Calculated properties

compound	symmetry	method	remark	ΔE_mix vs. R3 Li₂ZrMoO₆ and R3 Na₂ZrMoO₆ [meV atom⁻¹]
LiMoNaO₆Zr	R3, rhombohedral	revTPSS	doubtful: it includes the strain energy of another functional's geometry	14.83